r²SCAN gives an O atom (bonded to 1 In, 2 Ga and 1 Zn; 3.28 Å from the defect) at interstitial H (charge +1; as a hydroxyl; nearest metals Ga at 2.4 Å, In at 2.5 Å, In at 2.7 Å, In at 2.9 Å and In at 3.0 Å) in InGaZnO4 (amorphous) (remark: such values missed their lab check; a learned potential made the glass; the sign means little, as η is near 1) a nuclear quadrupole coupling constant C_Q of ¹⁷O of -2.30 MHz and an electric field gradient asymmetry parameter of 0.96. B3LYP-D4/C-PCM gives the first transition state in the aqueous cleavage of the Ga-N bond of Ga(OH)2(H2O)-NHGa(OH)2(H2O) (a cluster model of GaN) by acetic acid (3 further explicit waters, etchant at 1 mol/L, a path on which the metal first binds the new group; at this point: Ga-O forms and H transfer) a Ga–N(leaving group) distance of 1.970 angstrom, an absolute value of the imaginary frequency of 334 cm-1, a Ga···O distance for the bond being formed of 2.343 angstrom and an angle between the forming bond and the leaving-group bond of 81 deg.